N substituting for O (3-fold site) in BaNiSe2O8 (R-3) (1 in 32) was studied in r²SCAN, where its net spin magnetization integrated over the cell equals 9 μB and its largest local magnetic moment (spin contribution) equals 1.756 μB.
A nitrogen dopant on an oxygen site (5-fold site) in Ba2CuWO6 (I4/mmm) (1 of 24 replaced) was studied in r²SCAN+rVV10, where its substitution energy E_sub equals 4.94 eV.